Simulation summary

Crystal  System  Theory  Remark  Result
an N dangling bond (backed by two Si) near the interface of Si3N4 on the polar faces of Al0.25Ga0.75N  3.3 Å into the amorphous Si3N4 from interface 1, the metal face, (0001), of Al0.25Ga0.75N against Si3N4  HSE06  one site in one model; the glass itself may hold the carrier; the defect moves or rebonds away from this site; this method missed its lab check  defect transition level (0/-1) above EV of Al0.25Ga0.75N 0.91 eV; (0/-1) charge transition level below the CBM of Al0.25Ga0.75N 2.81 eV; thermodynamic transition level ε(0/-1) relative to the valence band maximum of amorphous Si3N4 0.30 eV; Ec − E(0/-1), amorphous Si3N4 4.14 eV
Al2O3/Al0.25Ga0.75N(0001) interface with a nearby nitrogen vacancy  6.1 Å into Al0.25Ga0.75N from interface 2, N-face Al0.25Ga0.75N (000-1) / Al2O3, mixed 1 Al, 3 Ga coordination  r2SCAN  one site in one model; the same calculation in HSE06 missed its lab check  defect transition level (+3/+1) above EV of Al0.25Ga0.75N 0.02 eV; defect transition level (+1/0) above EV of Al0.25Ga0.75N 2.67 eV